Simulation summary

- bare Ru(0001) vs. methylated a-SiO₂ as a SiOCH model (2.8 nm⁻² Si-CH₃, 1.4 nm⁻² OH), initial uptake of tricarbonyl(trimethylenemethane)ruthenium after the inhibitor 1,3-dimethylimidazol-2-ylidene (100 Pa; a layer with a one-molecule gap in each cell wherever it stays), P_prec = 10 Pa: transition-state theory on r2SCAN+rVV10 (no better than guessing on published processes) (remark: this method missed its lab check on sticking probabilities; first steps on ideal surfaces, not a film's selectivity; one patch of a glass that a learned potential made; the slab may have a lower form; this approach missed its lab check on selectivity; uptake on Ru(0001) is rough; uptake on SiOCH may be too low) log10 uptake rate on Ru(0001) minus log10 uptake rate on SiOCH at 150 °C 6.1